Computed values

With r2SCAN+rVV10, we obtain for the reaction O-GeCl3* + H2O → O-GeCl2(OH)* + HCl (co-reactant's ligand exchange; following O-H* + GeCl4 → O-GeCl3* + HCl; the grafted Ge is bonded to one O of the surface) on α-cristobalite SiO2(101) with 4.9 single silanols per nm² (1.63 nm² cell) (remark: this method missed its lab check on barriers) a reaction barrier with respect to the adsorbed initial state of 0.76 eV, an E(TS) − E(separated reactants) of 0.02 eV and an activation barrier for the reverse reaction, starting from the adsorbed products of 0.46 eV.